the gas-phase reaction WCl5 + cyclo[OSiH2OSiH2] → W(OSiH2OSiH2Cl)Cl4 (second reactant: a molecular model of a siloxane ring of two Si; surface modeled: silica) was studied in ωB97M-V//ωB97X-D3(BJ) (remark: not checked against measurements; strong spin-orbit coupling is left out), where its activation enthalpy at 298 K (from separated reactants, doublet path) equals -58.2 kJ/mol. Fe single atom on defective free-standing 1H-WSe$_{2}$ monolayer with a four-atom vacancy (1 W + 3 neighbouring Se) cut from the upper side (where it lands from above) was studied in r2SCAN+rVV10 (remark: this method missed its lab check), where its height above the sheet's mid-plane equals 0.20 Å. CCCC on Si-terminated CoSi$_{2}$(111) was studied in optB88-vdW//rev-vdW-DF2 (remark: the same calculation in rev-vdW-DF2 missed its lab check; the surface itself rearranges), where its formation energy (against CH4(g) and H2(g)) equals 7.90 eV. Within transition-state theory on ωB97M-V//r2SCAN+rVV10, the reaction O-H* + Hf(NMe2)4 → O-Hf(NMe2)3* + HNMe2 (Hf(NMe2)4 = tetrakis(dimethylamido)hafnium) at a full inhibitor layer of (dimethylamino)trimethylsilane (bound by SiMe3(NMe2) + H* → SiC3H9* + C2H7N; 3.9 per nm²) on amorphous Ta$_{2}$O$_{5}$ with 4.7 OH per 100 Å² of surface (1.27 nm² cell, gas at 10 Pa) (remark: not checked against measurements; from a constrained structure, not a true saddle; one patch of a glass that a learned potential made; the final products' energy is unknown; the slab has a lower form; with estimated vibrations) is found to have a log10 of the net rate per site in s⁻¹, ignoring competing reactions (150 °C) of -60.9, a log10 of the net rate per site in s⁻¹, ignoring competing reactions (250 °C) of -50.5 and a log10 of the net rate per site in s⁻¹, ignoring competing reactions (350 °C) of -43.5. Within r2SCAN, an In atom (neighbours O at 1.98, 2.06, 2.10 and 2.12 Å; nearest metal Ga at 2.95 Å; 2.35 Å from the defect) at an O vacancy (charge +2; the missing O was bonded to 1 In, 1 Ga and 1 Zn; nearest metals Zn at 2.0 Å, In at 2.3 Å, Ga at 2.5 Å, Zn at 3.1 Å and In at 3.3 Å) in a-InGaZnO$_{4}$ model prepared by cooling at 270 K/ps (remark: not checked against measurements; a learned potential made the glass; without the cell's charged background, about 0.2 eV higher per unit of positive charge; with the core hole its sign may differ) is found to have an initial-state In 1s binding-energy shift (relative to its element's mean in the defect-free film) of 0.77 eV and an initial-state In 1s binding-energy shift (relative to the same atom without the defect) of 0.83 eV. Within LDA on r2SCAN+rVV10 geometries, a free-standing (001) film of 6 cation layers cut from tetragonal (P42/nmc) HfO2 (indexed on a 3.6 × 3.6 × 5.2 Å cell, with 1 H2O taken up on each face per 25 Å² cell) (remark: the same calculation in r2SCAN+rVV10 missed its lab check; the film left that phase as it relaxed, and what it became depends on the search) is found to have an energy change from the bare film (per H2O taken up, negative if favorable) of -2.650 eV. ClF$_{3}$ on the siloxane-terminated α-quartz SiO$_{2}$(0001) surface (coverage 0.70 per nm², intact) was studied in ωB97M-V//r2SCAN+rVV10 (remark: not checked against measurements), where its adsorption energy (negative if bound) equals -0.32 eV. Within RPA+rSE@PBEsol//r2SCAN+rVV10, AlMe3 adsorbed on fluorinated β-Ga2O3(010), with 2.9 terminal F and 8.7 bridging F per nm² (coverage 0.73 per nm², intact) (remark: not checked against measurements; partly dissociated, with a bond stretched by over 18%; counts from the monomer, though the vapour can be largely dimers; the surface is metastable, as it has a lower form; at best metastable, as a reacted form is lower in r2SCAN+rVV10) is found to have an adsorption energy (negative if bound) of -1.92 eV.